First-principles data

Compound; Symmetry; Theory; Mean electron effective mass [electron masses]
CdHgPb2Se4; P3m1; optPBE-vdW; 0.11
MgO6SnY2; P-6m2; SG4; 0.56